Simulation summary

With LC-ωPBE-D3(BJ)/SMD//B3LYP-D4, we obtain for the aqueous cleavage of the Hf-N bond of Hf(NH2)3-NHHf(NH2)3 (a cluster model of a nitrogen-rich nitride of Hf) by HF (3 additional explicit water molecules, 1 M etchant, pathway in which the metal first binds the incoming group) (remark: this method missed its lab check; the metal has fewer neighbors than in many solids, so may react far more easily than its film; the metal may hold too few waters; ωB97M-V's barriers on metals are below measured ones; forms with a further bridge, which can be much lower, were left out) a ΔG‡(25 °C, largest rise from reactants or any earlier minimum, incl. off-path) of 53.6 kJ/mol and a log10 of the per-bond transition state theory rate in s⁻¹ at 25 °C in 1 M etchant of 3.4. With r²SCAN-D4/SMD//B3LYP-D4, we obtain for the aqueous cleavage of the Zr-N bond of Zr(OH)3-NHZr(OH)3 (a cluster model of the oxidised surface of a nitride of Zr) by F⁻ (3 further explicit waters, etchant at 1 mol/L, a path on which the metal first binds the new group) (remark: this method missed its lab check; the metal has fewer neighbors than in many solids, so may react far more easily than its film; the metal may hold too few waters; ωB97M-V's barriers on metals are below measured ones; forms with a further bridge, which can be much lower, were left out) an activation free energy at 25 °C (largest rise from the reactants or any earlier minimum) of 50.6 kJ/mol and a log10 of the per-bond transition state theory rate in s⁻¹ at 25 °C in 1 M etchant of 3.9. Calculations on acid hydrolysis of the In–Sb bond in the InSb cluster model In(OH)2(H2O)-SbH2 by aqueous H3O⁺ (hydrolytic pathway, 1 M etchant, 3 added explicit waters) with LC-ωPBE-D3(BJ)/SMD//B3LYP-D4 (remark: this method missed its lab check; the metal has fewer neighbors than in many solids, so may react far more easily than its film; the metal may hold too few waters; ωB97M-V's barriers on metals are below measured ones) yield an activation free energy at 25 °C (largest rise from the reactants or any earlier minimum) of 104.7 kJ/mol and a log10 of the per-bond transition state theory rate in s⁻¹ at 25 °C in 1 M etchant of -5.5. Calculations on the aqueous cleavage of the Si-O bond of SiF3-OSi(OSiH3)3 (a cluster model of SiO2) by HF with H3O⁺ (3 further explicit waters, etchant at 1 mol/L, its parts already together, an alternative to the lowest path found, associative path) with ωB97M-V/SMD//B3LYP-D4 (remark: this method missed its lab check) yield an activation free energy at 25 °C (largest rise from the reactants or any earlier minimum) of 46.9 kJ/mol. Calculations on the oxidative attack of HO2⁻ on the Si–Si bond of the SiH(SiH3)(OH)–SiH3 cluster model of Si in water (3 more waters included explicitly, 1 mol dm⁻³ etchant, oxidation proceeds stepwise) with LC-ωPBE-D3(BJ)/SMD//B3LYP-D4 (remark: this method missed its lab check) yield an activation free energy at 25 °C (largest rise from the reactants or any earlier minimum) of 51.6 kJ/mol and a log10 of the per-bond transition state theory rate in s⁻¹ at 25 °C in 1 M etchant of 3.8. With r²SCAN-D4/SMD//B3LYP-D4, we obtain for the aqueous oxidation of the Si-Si bond of SiH2(SiH3)-SiH3 (a cluster model of silicon) by H2O2 with H3O⁺ (extra explicit H2O: 3, etchant: 1 M and preassociated, oxidation: single-step) (remark: this method missed its lab check) an activation free energy at 25 °C (largest rise from the reactants or any earlier minimum) of 80.7 kJ/mol and a log10 of the Eyring rate constant per bond (s⁻¹) at 25 °C and 1 M preassociated etchant of -1.3. Calculations on the H3O⁺-promoted hydrolysis of the Si–N bond of the Si3N4 model cluster Si(NHSiH3)2(NH2)-NHSiH3 in water (3 additional explicit water molecules, 1 M etchant, associative mechanism) with ωB97M-V/C-PCM//B3LYP-D4 (remark: this method missed its lab check; ωB97M-V's Si-N barriers are far below those from measured etch rates) yield an activation free energy at 25 °C (largest rise from the reactants or any earlier minimum) of 45.5 kJ/mol and a log10 of the per-bond transition state theory rate in s⁻¹ at 25 °C in 1 M etchant of 4.8. Calculations on In–O bond cleavage in In(OH)F(H2O)-OIn(OH)2(H2O) (a cluster model of In2O3) by OH⁻ in aqueous solution (hydrolytic pathway, 1 M etchant, 3 added explicit waters) with PBE0-D3(BJ)/SMD//B3LYP-D4 (remark: this method missed its lab check; the metal has fewer neighbors than in many solids, so may react far more easily than its film; the metal may hold too few waters; ωB97M-V's barriers on metals are below measured ones; forms with a further bridge, which can be much lower, were left out) yield an activation free energy at 25 °C (largest rise from the reactants or any earlier minimum) of 29.2 kJ/mol and a log10 of the per-bond transition state theory rate in s⁻¹ at 25 °C in 1 M etchant of 7.7. With ωB97M-V/SMD//B3LYP-D4, we obtain for the aqueous cleavage of the Si-O bond of SiF3-OSi(NH2)3 (a cluster model of silicon oxynitride) by water (helped by H3PO4) (3 further explicit waters, etchant at 1 mol/L, associative path) (remark: this method missed its lab check) an activation free energy at 25 °C (largest rise from the reactants or any earlier minimum) of 33.7 kJ/mol and a log10 of the per-bond transition state theory rate in s⁻¹ at 25 °C in 1 M etchant of 6.9. With ωB97M-V/C-PCM//B3LYP-D4, we obtain for Si–N bond cleavage by aqueous HF2⁻ in the silicon nitride cluster model Si(NH2)F2-NHSiH3 (3 additional explicit water molecules, 1 M etchant, associative mechanism) (remark: this method missed its lab check; ωB97M-V's Si-N barriers are far below those from measured etch rates) an activation free energy at 25 °C (largest rise from the reactants or any earlier minimum) of 37.9 kJ/mol and a log10 of the per-bond transition state theory rate in s⁻¹ at 25 °C in 1 M etchant of 6.1. With LC-ωPBE-D3(BJ)/SMD//B3LYP-D4, we obtain for the aqueous cleavage of the Si-Cl bond of Si(SiH3)3-Cl (a cluster model of silicon after a halogen's etch) by HO2⁻ (keeping its O-O bond) (3 additional explicit water molecules, 1 M etchant, associative pathway, not the lowest path found) (remark: this method missed its lab check; rough, as a constrained structure stands in for a saddle) an activation free energy at 25 °C (largest rise from the reactants or any earlier minimum) of 40.5 kJ/mol. Calculations on the aqueous cleavage of the Si-N bond of Si(OH)3-NH2 (a cluster model of silicon nitride) by water (helped by H2PO4⁻) (3 further explicit waters, etchant at 1 mol/L, associative path) with r²SCAN-D4/SMD//B3LYP-D4 (remark: this method missed its lab check; ωB97M-V's Si-N barriers are far below those from measured etch rates) yield an activation free energy at 25 °C (largest rise from the reactants or any earlier minimum) of 14.7 kJ/mol and a log10 of the per-bond transition state theory rate in s⁻¹ at 25 °C in 1 M etchant of 10.2.